At the r2SCAN+SOC level, a Mg substitutional on In (Mg_In) in BaInBi₄ (No. 216) (substituted fraction x = 1/4) shows a substitution energy of 0.51 eV.

At the DFT (PBEsol) level, Li₃TaNb₂Co₃Al₃ (No. 9) shows a compression modulus of 137 GPa.